Simulation summary

SevenNet-l3i5 (machine-learned potential) run on Fe3IrPtNi (P4mm) (remark: not the ground state) finished: lowest ω_opt(Γ) (< 0 if imaginary) = 89.79 cm⁻¹